Formula & Space group & Case & Theory & Remark & Highest zone-center phonon frequency [cm-1] \\
\hline
Ba2Bi2O2Se3 & C2/m & - & MACE-MPA-0 (machine-learned potential) & without LO-TO splitting & 539 \\
rhombohedral Cu2Zn3O5 & R3m & - & SevenNet-0 (machine-learned potential) & without LO-TO splitting & 478 \\
cubic Hf2CuPd & Fm-3m & - & HISS & without LO-TO splitting & 137 \\
orthorhombic BeHgZnS3 & Imm2 & - & DFT (r2SCAN) & without LO-TO splitting & 540 \\
Na2K3Br5 & C2/m & - & MACE-MPA-0 (machine-learned potential) & without LO-TO splitting & 142 \\
trigonal YHf2N3 & P-3m1 & +2% [0001] uniaxial strain & SevenNet-0 (machine-learned potential) & without LO-TO splitting & 413 \\
orthorhombic TiRh5 & Cmmm & - & DFT (r2SCAN) & without LO-TO splitting & 257 \\
rhombohedral CsBiS2 & R3m & - & DFT-PBEsol & without LO-TO splitting & 249 \\
triclinic TlClBr2 & P1 & - & HSE06+D3(BJ) & without LO-TO splitting & 229 \\
Pt3Cu5 & R-3m & - & EAM (force field) & without LO-TO splitting & 259 \\
hexagonal Mg4IrAuIn2 & P-6m2 & - & MACE-MPA-0 (machine-learned potential) & without LO-TO splitting & 303 \\
cubic MgHfRuPt & F-43m & - & hybrid DFT (HSE06) & without LO-TO splitting & 303 \\